Simulation summary

ordered Ta₀.₅Nb₀.₅Te₄ in P422; DFT-PBE (remark: doubtful: the cell and its end members may not have kept one structure); mixing energy relative to TaTe₄ and NbTe₄ in the P4/mcc structure: -0.653 meV/atom